r²SCAN predicts that Ru$_3$W (P6$_3$/mmc) has a lattice constant a of 5.469 Å, a lattice constant c of 4.338 Å, a density of 14.39 g/cm³ and a mean distance to the nearest neighbour of 2.682 Å.